Simulation summary

With r²SCAN+rVV10, we obtain for Co3Al2Ge [Cmmm] a density of states within about 0.2 eV of the Fermi energy of 0.313 states/eV per atom, a spin polarisation in the vicinity of the Fermi level of 42.57 % and a largest local magnetic moment (spin contribution) of 0.675 Bohr magnetons.

With DFT (PBEsol), we obtain for Ge5S3Te2 [C2/m, #12] a frequency of the lowest Γ-point optical mode (negative values denote imaginary frequencies) of -111.3 cm^-1.

With HSE12, we obtain for caesium niobate [R3m, #160] (remark: doubtful: the cell is unstable against strain in DFT) an elastic constant C11 of 138.5 GPa, an elastic constant C12 of 38.59 GPa, an elastic constant C13 of 4.64 GPa, an elastic constant C33 of 147.1 GPa and an elastic constant C44 of 2.60 GPa.

With DFT-LDA, we obtain for CuInGe [F-43m] (on the lattice of LiInGe) a density of states within about 0.2 eV of the Fermi energy of 0.275 states/eV per atom and a Fermi-surface average of v_F of 9.101 10⁵ m/s.

Calculations on BeCd3S2Se2 [R3m, #160] with DFT (r2SCAN) yield a calculated electronic band gap of 0.23 eV.

Calculations on cadmium(II) oxide [Fm-3m, #225] (+1.2% isotropic strain within the (001) plane) with DFT (r2SCAN) yield a frequency of the lowest Γ-point optical mode (negative values denote imaginary frequencies) of 231.0 cm^-1.

With hybrid DFT (HSE06), we obtain for YPtAl [P-62m, #189] an elastic constant C44 of 54.17 GPa, a Hill-averaged Poisson ratio of 0.345, a polycrystalline longitudinal sound velocity of 4.393 km/s, a polycrystalline shear wave velocity of 2.136 km/s and a Debye temperature from elastic constants of 264.9 K.

Calculations on SnPb3S3Se [R3m, #160] with DFT-LDA yield a cell volume per atom of 24.8 A^3/atom.